DFT results

We ran r2SCAN meta-GGA on Ag1 Hg2 Mg2 Zn1 [C2/m] (remark: doubtful: the cell and its end members may not have kept one structure) and found that its energy of mixing from Mg2AgZn3 and Mg2AgHg3 in the R-3m structure is -8.750 meV/atom.